DFT results

## cubic Ag4 Bi1 Sb1 [F-43m, no. 216], Ag_Sb×, 48 atoms per supercell
DFT-r2SCAN results
mean outward shift of the defect site's first shell of neighbours: -0.067 Å
largest shift of a host atom: 0.201 Å

## orthorhombic Al1 Bi1 Pt2 Zr2 [Fdd2, no. 43], Co_Pt, substituted fraction x = 1/8
DFT-r2SCAN results
calculated widest gap near the Fermi level: 1.010 eV
calculated gap between filled and empty levels: 0.000 eV

## monoclinic Ag5 Ba6 Ga1 [C2/m, no. 12], V_Ba× (14-fold site), 24-atom supercell, referenced to the pure elements
rev-vdW-DF2 results
remark: doubtful: it includes the strain energy of another functional's geometry
formation energy: 1.0 eV

## Ta3NbV2C6 [P4mm], neutral V vacancy (site 2 of 2), 48-atom cell, from the pure elements
DFT (LDA) results
remark: doubtful: it includes the strain energy of another functional's geometry
formation energy: 4.8 eV